Formula  Symmetry  System  Functional  Result  observed
magnesium orthosilicate  P-3m1  Re substituting for Mg (site 1 of 2), site fraction 1/8  r2SCAN meta-GGA  theoretical widest band gap in the vicinity of the Fermi level 3.599 eV; theoretical energy gap between occupied and unoccupied states 0.000 eV  undoped Mg2SiO4 (forsterite, Pnma): band gap 8.8 eV (298 K, approximate value)
W2MoVSe8  Pmm2  neutral W vacancy (site 2 of 2), 24-atom cell, from the pure elements  rVV10  defect formation energy 4.03 eV  -